formula  space group  case  theory  remark  result
atomic O coadsorbed with acetylacetonate on Ir(111) (acac preadsorbed at 3.1 per nm²)  -  1.61 nm² cell, acac: acetylacetonate  optB88-vdW//rev-vdW-DF2  the same calculation in rev-vdW-DF2 missed its lab check on clean surfaces; the layer rearranges into a lower form than its reference; the search may have missed a lower arrangement of the layer  formation energy referenced to gas-phase H2O and H2 0.53 eV
CH3NCCH2 adsorption on Si-terminated MnP-type RhSi(011), axes ordered b < a < c  -  -  detailed balance with unit sticking on RPBE//rev-vdW-DF2  the same calculation in rev-vdW-DF2 missed its lab check on binding energies  log10 of the desorption rate constant in s⁻¹ at 200 °C 6.5; log10 of the desorption rate constant in s⁻¹ at 300 °C 8.6; log10 of the desorption rate constant in s⁻¹ at 400 °C 10.1
Al(CH3)2F* → Al(CH3)2* + F* on Al/Co-terminated CoAl(110)  -  -  rev-vdW-DF2  -  transition-state Al–F bond length for the bond being broken 2.72 angstrom; ν‡ (magnitude of the imaginary frequency, fixed slab) 73 cm-1; q_ads(TS), net Bader charge -0.27 e; zero-point vibrational energy correction to the forward reaction barrier -0.02 eV
OH-terminated amorphous Al2O3 (7.2 OH nm⁻²)  -  C atom (bonded to 3 H and C; one of 3 alike) of intact adsorbed tBuOH, coverage 0.90 per nm²  PBEsol ΔSCF on r2SCAN+rVV10 geometries  not checked against measurements; one small patch, and a learned potential made the glass; the surface is metastable, as it has a lower form  core-level C 1s binding-energy shift (relative to C bonded to 3 H and C in gaseous tBuOH) 0.27 eV
gas-phase reaction GaMe2(NHMe) → GaMe2 + NHMe  -  -  ωB97M-V//PBE0-D3(BJ)  not checked against measurements  bond dissociation enthalpy at 298 K 357.8 kJ mol⁻¹; Gibbs free energy of reaction at 298 K and 1 bar 306 kJ mol⁻¹; Gibbs free energy of reaction at 500 K and 1 bar 270 kJ mol⁻¹; Gibbs free energy of reaction at 700 K and 1 bar 235 kJ mol⁻¹
amorphous SiO2 surface with an OH density of 4.1 nm⁻²  -  GeH4 adsorbed, 1.45 nm² cell  transition-state theory on r2SCAN+rVV10  not checked against measurements; one patch of a glass that a learned potential made; the reference surface relaxed to a lower form; the slab has a lower form  Arrhenius desorption activation energy of the intact molecule at 250 °C 0.21 eV; lg(A/s⁻¹) for desorption of the undissociated molecule, T = 250 °C 14.2; 150 °C rate constant for desorption as the intact molecule, as log10(k/s⁻¹) 11.7; 250 °C rate constant for desorption as the intact molecule, as log10(k/s⁻¹) 12.2; 350 °C rate constant for desorption as the intact molecule, as log10(k/s⁻¹) 12.5; 450 °C rate constant for desorption as the intact molecule, as log10(k/s⁻¹) 12.7
gaseous MoCl4(OMe)  -  name: tetrachloro(methoxo)molybdenum  ωB97X-D3(BJ)  -  shortest centre–ligand Mo–Cl bond distance 2.243 angstrom; center-to-ligand d_max(Mo–Cl) 2.314 angstrom; R_Mo–O 1.763 angstrom; narrowest Cl–Mo–Cl angle 88 deg; max. bond angle Cl-Mo-Cl 173 deg; minimum bond angle θ(Cl–Mo–O) 91 deg
reaction of adsorbed N(CH3)2 with adsorbed HCOOH to form adsorbed HN(CH3)2 and HCOO on Mo(321)  -  -  rev-vdW-DF2  this method missed its lab check  barrier height from the separately adsorbed reactants 1.00 eV
wurtzite AlN  P63mc  Si on N's site, with the pure elements as reservoirs  HSE06  not checked against measurements  energy of defect formation with the Fermi level at the gap centre 8.94 eV; preferred defect charge q with the electron chemical potential at mid-gap 0.00 e; E_f(q = +2, EF = E_VBM) 4.93 eV; E_f(q = +1, EF = E_VBM) 6.68 eV; E_f(q = 0, EF = E_VBM) 8.94 eV; E_f(q = -1, EF = E_VBM) 11.84 eV
isolated neutral Al–Xe atom pair  -  lowest electronic state found, classical scattering by the repulsive part of the potential, by centre-of-mass energy  scalar-relativistic MP2  not checked against measurements  σm at 100 eV 4.48 Å²; σm at 300 eV 2.50 Å²
elementary step acac* + N2H4* -> Hacac* + NH2NH* on the Ru(10-15) surface  -  Hacac: acetylacetone (enol), acac: acetylacetonate  RPBE//rev-vdW-DF2  not checked against measurements  ΔrE for separately adsorbed species 0.25 eV
hydroxylated monoclinic HfO2(-111), with 2.3 terminal OH and 2.3 bridging OH per nm²  -  C atom (in C5H7O2; bonded to H and 2 C) of reacted acetylacetone (enol) (split into C5H7O2 (on Hf) and H (on O)), coverage 0.76 per nm²  PBEsol ΔSCF on r2SCAN+rVV10 geometries  not checked against measurements; other products may be lower  C 1s binding energy shift relative to C bonded to H and 2 C in gas-phase acetylacetone -0.66 eV
process e⁻ + Co(CO)2(NO) → Co(CO)2 + NO⁻ (dissociative attachment, gas phase)  -  -  r2SCAN-D4//ωB97X-D3(BJ)  not checked against measurements; the double hybrid and the other functionals disagree  thermodynamic threshold energy at 0 K 2.14 eV
gas-phase reaction SiCp(NMe2)3 → SiCp(NMe2)2 + NMe2  -  -  a collision-limit estimate on CCSD(T)//PBE0-D3(BJ)  not checked against measurements  upper-bound log10 k(p→∞) at 200 °C, with k in s⁻¹ -23.9; upper-bound log10 k(p→∞) at 300 °C, with k in s⁻¹ -16.1; upper-bound log10 k(p→∞) at 400 °C, with k in s⁻¹ -10.6
water attack on the SiN_x model cluster Si(NH2)2F-N(SiH3)2 in the aqueous phase with rupture of the Si–N bond  -  3 further explicit waters, in pure water, an alternative to the lowest path found, associative path  PBE0-D3(BJ)/SMD//B3LYP-D4  this method missed its lab check; ωB97M-V's Si-N barriers are far below those from measured etch rates  Δ‡G at 25 °C (greatest increase from the reactants or any preceding local minimum) 68.8 kJ mol⁻¹
amorphous In2O3  -  O atom (neighbours In at 2.04 Å (which has 5 O), In at 2.06 Å (6 O), In at 2.06 Å (5 O)), defect-free, quenched sample 2, 1 eV broadening, energy scale calibrated to ZnO's measured peak  r2SCAN with half a core hole  such values missed their lab check; a learned potential made the glass  rising-edge energy at 0.25 Mb in the O K-edge absorption spectrum 531.32 eV; centroid energy of the O K-edge absorption spectrum between 528 and 548 eV 538.40 eV; O K-edge XANES peak energy (peak 1 of 2) 533.0 eV; hν at the 2nd of 2 O K-edge absorption maxima 538.3 eV
InGaZnO4  P2/m  N on O's site next to interstitial F, with its cations ordered, in its lowest form at each charge  HSE06  the pair may not be bound; not checked against measurements  lowest eigenvalue of the elastic dipole tensor in charge state -2, with the Fermi level at the VBM (positive for lattice expansion) 4.1 eV; intermediate principal component of the defect elastic dipole in charge state -2, Fermi energy at the valence-band maximum, positive for a defect that expands the host 11.9 eV; P1 in the -2 charge state for EF = Ev (elastic dipole principal values ordered P1 ≥ P2 ≥ P3, positive for dilatation of the crystal) 16.8 eV
the gas-phase oxidative addition Ru(C2H5)Cp(CO) + HI → RuH(C2H5)CpI(CO)  -  -  ωB97X-D3(BJ)  -  entropy change from separated reactants to the transition state on the singlet potential energy surface at 298 K and 1 bar -133.3 J/(mol K); zero-point vibrational energy contribution to the enthalpy of activation from separated reactants along the singlet path 4.8 kJ mol⁻¹
SiOCH3* -> CH3O* + Si* on NbSi2(10-12) with Si termination  -  -  rev-vdW-DF2  -  transition-state O–Si bond length for the bond being broken 1.89 angstrom; ν‡ (magnitude of the imaginary frequency, fixed slab) 61 cm-1; q_ads(TS), net Bader charge -0.44 e; zero-point vibrational energy correction to the forward reaction barrier -0.02 eV
dissociation of adsorbed CH2C(C)CH2 into adsorbed CH2CC and CH2 on the Al-terminated Al3Ta(110) surface  -  -  rev-vdW-DF2  not checked against measurements  ΔrE for separately adsorbed species 0.59 eV
cubic Co1 Si1  P2_13  bound O–vacancy pair, with the vacancy on the Si site,, O next to 1 Si and 3 Co, including the vacancy's formation, O taken from O2 gas, removed Si referred to the pure element  r²SCAN  not checked against measurements  energy of solution ΔE_sol (ZPE not included) 1.88 eV; ZPE-corrected solution energy 1.92 eV
amorphous 2:1:2 indium-gallium-zinc oxide  -  O atom (bonded to 1 In, 1 Ga and 2 Zn; 3.45 Å from the defect) at interstitial H (charge -1; as a hydroxyl; nearest metals Ga at 2.5 Å, Ga at 2.6 Å, Zn at 2.7 Å, Zn at 2.7 Å and Zn at 3.0 Å)  HSE06 on r2SCAN geometries  such values missed their lab check; a learned potential made the glass; it may ionize in a larger cell; metals trap two of the electrons, and in HSE06 such forms are almost never as stable as charge +1; includes a lasting rearrangement of the glass  C_Q (e²qQ/h) of ¹⁷O -1.66 MHz
4H-SiC  -  Sn_Si, 4H polytype, hexagonal (h) Si site, neutral, averaged over directions  PBEsol (partly with r2SCAN force constants) + T-matrix and Boltzmann transport  the same calculation in r2SCAN missed its lab check; from a small supercell, whose images affect the defect strongly  κ_lat(300 K) at a defect concentration of 1×10¹⁷ cm⁻³ 420 W m-1 K-1; lattice thermal conductivity κL (300 K, 1e18 defects/cm³) 385 W m-1 K-1; phonon thermal conductivity at 300 K and a defect density of 1 × 10¹⁹ cm⁻³ 292 W m-1 K-1; kph (300 K, defect conc. 1e20 cm⁻³) 159 W m-1 K-1
a-In-Zn-O (cation ratio In:Zn = 1:3)  -  Zn atom (bonded to 4 O; 3.69 Å from the defect) at an O vacancy holding one H (charge +1; as H on metal; the missing O was bonded to 1 In and 3 Zn; nearest metals In at 1.9 Å, Zn at 2.0 Å, Zn at 2.0 Å, Zn at 2.3 Å and Zn at 3.4 Å)  HSE06 on r2SCAN geometries  such values missed their lab check; a learned potential made the glass; includes a lasting rearrangement of the glass  nuclear quadrupole coupling constant C_Q of ⁶⁷Zn 30.3 MHz
clean (110) face of AlAs  -  reaction In (adatom) + Al (top layer) → In (top layer) + Al (adatom) (an adatom's exchange into the top layer), 1.36 nm² cell  HSE06-D3(BJ)//r2SCAN+rVV10  not checked against measurements  ΔrE 1.10 eV; energy of reaction to the product, lowest-energy site found 0.95 eV
bare Ge(100), with buckled dimers (p(2×2))  -  surface Ge atom (bonded to 3 Ge, and to Cl of the adsorbate; 0.5 Å below the adsorbate-free surface's top heavy atom) beside reacted ClF3 (split into Cl (on Ge) and 3 × F (on Ge)), coverage 0.78 per nm²  HSE06 ΔSCF on r2SCAN+rVV10 geometries  a 3p hole stands in for the 3d one; other products may be lower  Ge 3d5/2 XPS binding energy referred to the vacuum level of the surface before adsorption and calibrated to a single measured peak 34.34 eV; Ge 3d5/2 binding energy shift relative to the substrate peak 0.52 eV
Ti3AlC  Pm-3m  r2SCAN structure  LAK + Boltzmann transport with a constant mean free path  the same calculation in r2SCAN missed its lab check; the lattice has imaginary phonons at 295 K in one or more functionals  apparent carrier concentration from the magnitude of the mean Hall coefficient at 295 K 2.72 ×10²² cm⁻³; Hall mobility per nm of mean free path at 295 K 1.39 cm² V⁻¹ s⁻¹
bare cubic TaN(100), distorted  -  bis(2,4-dimethylpentadienyl)ruthenium adsorbed, 1.54 nm² cell  transition-state theory on optB88-vdW//r2SCAN+rVV10  not checked against measurements; includes a rearrangement of the surface; its electronic state is in doubt; the adsorbed molecule has a nearly broken bond; the ideal slab's distortion is peculiar to this cell  Arrhenius desorption activation energy of the intact molecule at 250 °C 4.30 eV; 150 °C rate constant for desorption as the intact molecule, as log10(k/s⁻¹) -31.1; 250 °C rate constant for desorption as the intact molecule, as log10(k/s⁻¹) -21.3; 350 °C rate constant for desorption as the intact molecule, as log10(k/s⁻¹) -14.7; 450 °C rate constant for desorption as the intact molecule, as log10(k/s⁻¹) -9.9
O-vacancy defect near the interface of an amorphous HfO2 film on amorphous InGaZn4O7  -  5.5 Å into the amorphous InGaZn4O7 from interface 1, at a site bonded to 1 In + 3 Zn  TASK  one site in one model; shallow levels aren't counted; a nearby site is lower; a lower state of another sort isn't counted; a lower structure may be missing  stable defect charge at EF − EV = 0, with EV that of a-InGaZn4O7 2 e; defect charge state with the Fermi level at the conduction band edge of amorphous InGaZn4O7 0.00 e
gas-phase dissociation MnMe2⁺ → MnMe + CH3⁺  -  -  ωB97M-V//ωB97X-D3(BJ)  not checked against measurements; a ground state's spin is unsure  energy of dissociation at 0 K 4.80 eV
isolated neutral P–Co atom pair  -  lowest electronic state found, head-on collision, by centre-of-mass energy  scalar-relativistic PBE0  not checked against measurements  turning-point distance for a collision energy of 1 eV 1.592 angstrom; turning-point distance for a collision energy of 3 eV 1.505 angstrom; turning-point distance for a collision energy of 10 eV 1.330 angstrom; turning-point distance for a collision energy of 30 eV 1.118 angstrom; turning-point distance for a collision energy of 100 eV 0.877 angstrom; turning-point distance for a collision energy of 300 eV 0.680 angstrom
gas-phase reaction PMe → P + Me  -  -  CCSD(T)//PBE0-D3(BJ)  -  bond dissociation enthalpy at 298 K 254.8 kJ mol⁻¹